First-principles data

Q: What does r2SCAN+rVV10 give for Fd-3m Si(100) on Cmcm InPO4(011)?
A: The work of separation is 1.98 J/m², the shortest distance across is 1.68 Å and the interface dipole is -1.16 eV.

Q: What does r2SCAN+rVV10 give for the PaN(111) [Fm-3m]/MgB7(001) [Imma] interface?
A: The shortest distance across is 2.44 Å and the interface dipole is -0.685 eV.

Task: estimate the the RPA on formation and cohesion (on r2SCAN's orbitals) result for Zr6CoBi2 (P-62m) (remark: from hcp Zr and ferromagnetic hcp Co).
Answer: formation energy by the RPA -0.44 eV per atom

Task: estimate the r2SCAN+rVV10 with HSE06 band edges result for R-3m MgAl2Se4(0001) on Fd-3m Si(111), fit 2.
Answer: valence offset (film less substrate) -0.448 eV and conduction offset (film less substrate) 0.395 eV

Q: What does r2SCAN+rVV10 give for the MnIr(101) [P4/mmm]/LaRh2(111) [Fd-3m] interface?
A: The work of separation is 3.34 J/m², the shortest distance across is 2.61 Å and the contact potential is 1.91 eV.

Q: What does r2SCAN give for InLu on amorphous Al2O3 (remark: a learned potential made the glass; this method failed a lab check: effective work function on HfO₂)?
A: The effective work function is 3.49 eV.

Task: estimate the r2SCAN+rVV10 with HSE06 band edges result for the PbZrO3(001) [Pbam]/Ga4GeO8(001) [C2/m] heterointerface.
Answer: valence offset (film less substrate) 0.797 eV and conduction offset (film less substrate) 0.0830 eV

Q: What does r2SCAN+rVV10 give for the Pt(111) [Fm-3m]/GdVO4(100) [I4_1/amd] interface (remark: this method failed a lab check: work of separation)?
A: The work of separation is 0.911 J/m².

Q: What does r2SCAN+rVV10 with HSE06 band edges give for the Ar(110) [Fm-3m]/Y3TaO7(100) [C222_1] heterointerface, fit 3?
A: The valence offset (film less substrate) is -5.53 eV and the conduction offset (film less substrate) is -0.189 eV.

Task: estimate the r2SCAN+rVV10 result for the PtSSe/Mo0.25W0.75S2 vdW heterojunction.
Answer: binding energy 16.1 meV/Å², spacing 3.45 Å and interface dipole -0.0347 eV

Q: What does r2SCAN+rVV10 with HSE06 band edges give for the BaTe2(112) [I4/mcm]/InSe(0001) [R3m] heterointerface?
A: The valence offset (film less substrate) is 1.30 eV and the conduction offset (film less substrate) is 1.25 eV.

Q: What does r2SCAN+rVV10 with HSE06 band edges give for Fm-3m Cu(110) on Fm-3m HfO2(110), fit 4 (remark: this method failed a lab check: a barrier's change between two metals on one substrate)?
A: The electron barrier is 2.17 eV and the hole barrier is 3.26 eV.

Q: What does r2SCAN+rVV10 with HSE06 band edges give for the Ca(110) [Fm-3m]/Ca3SnO(110) [Pm-3m] contact (remark: this method failed a lab check: a barrier's change between two metals on one substrate)?
A: The electron barrier is 0.153 eV and the hole barrier is 0.0880 eV.

Task: estimate the r2SCAN result for BaMg5Sb4 (P-3m1).
Answer: energy given off on taking up solid Mg 0.00 eV per Mg atom and mass that the first step takes up as Mg 0.0 %

Task: estimate the r2SCAN+rVV10 with HSE06 band edges result for the MnAl(201) [P4/mmm]/BaSiN2(010) [Cmce] contact (remark: this method failed a lab check: a barrier's change between two metals on one substrate).
Answer: electron barrier 1.88 eV and hole barrier 2.26 eV

Q: What does r2SCAN+rVV10 give for the AlInN2(100) [Pmc2_1] [wurtzite (11-20)]/Pr2O2Se(01-11) [P-3m1] interface?
A: The work of separation is 1.54 J/m², the shortest distance across is 1.78 Å and the interface dipole is 0.741 eV.

Task: estimate the r2SCAN+rVV10 with HSE06 band edges result for Fm-3m Pt(111) on P63/mmc Na3As(0001), fit 2 (remark: this method failed a lab check: a barrier's change between two metals on one substrate).
Answer: electron barrier -0.0492 eV and hole barrier 0.766 eV

Task: estimate the r2SCAN with hybrid band edges result for the interface between amorphous Nb0.7Mg0.3O2.05 and GaN (remark: a learned potential made the glass).
Answer: hole barrier 1.35 eV

Q: What does r2SCAN give for Ti5VC3 (#12)?
A: The energy of formation is -0.70 eV/atom.

Q: What does r2SCAN give for the interface between amorphous Si0.5Zr0.5O1.45N0.36 and 4H-SiC (remark: a learned potential made the glass)?
A: The insulator density is 3.78 g/cm³ and the insulator's optical permittivity is 3.59.

Q: What does r2SCAN+rVV10 give for the NdHg(100) [Pm-3m]/Cu2CdGeTe4(001) [I-42m] interface (remark: this method failed a lab check: work of separation)?
A: The work of separation is 2.34 J/m².

Task: estimate the r2SCAN+rVV10 with HSE06 band edges result for the PtTeSe/PbI2 vdW heterojunction (remark: this method failed a lab check: barrier for holes).
Answer: hole barrier from the lower sheet into the upper -1.19 eV

Task: estimate the r2SCAN+rVV10 result for the Y4C5(010) [Pbam]/Ru(0001) [P6_3/mmc] interface, fit 2.
Answer: work of separation 3.96 J/m², shortest distance across 1.88 Å and contact potential -2.23 eV

Task: estimate the r2SCAN+rVV10 result for the Sn(101) [I4_1/amd]/HfTe2(0001) [P-3m1] interface.
Answer: work of separation 0.438 J/m², shortest distance across 3.28 Å and contact potential -0.764 eV

Q: What does r2SCAN give for ZrTi2Ni (#63)?
A: The shear modulus is 46 GPa and the Young's modulus is 123 GPa.

Task: estimate the r2SCAN+rVV10 result for Fm-3m Pt(100) on P-4m2 CdZnTe2(001) [zincblende (100)] (remark: this method failed a lab check: work of separation).
Answer: work of separation 2.10 J/m²

Task: estimate the r2SCAN with hybrid band edges result for amorphous Sc0.6B0.4O1.5 on GaN (remark: a learned potential made the glass).
Answer: hole barrier 0.981 eV

Task: estimate the r2SCAN result for ordered Cd0.5Zn0.5GeP2 (#82).
Answer: volume 21.2 Å³/atom

Q: What does r2SCAN+rVV10 give for the Pd2Si(0001) [P-62m]/C(0001) [P6_3/mmc] interface?
A: The work of separation is 0.535 J/m², the shortest distance across is 3.02 Å and the contact potential is 0.238 eV.

Task: estimate the r2SCAN+rVV10 result for an Au(111)/orthorhombic perovskite-type YAlO3(001) stack.
Answer: spacing 2.24 Å

Task: estimate the r2SCAN+rVV10 with HSE06 band edges result for Ima2 Ca2Al2O5(010) on R-3c Al2O3(01-12).
Answer: valence offset (film less substrate) 0.367 eV and conduction offset (film less substrate) -2.54 eV

Task: estimate the r2SCAN+rVV10 result for Im-3m Ta(111) on R-3m BaSiF6(11-20).
Answer: shortest distance across 2.22 Å and interface dipole 0.826 eV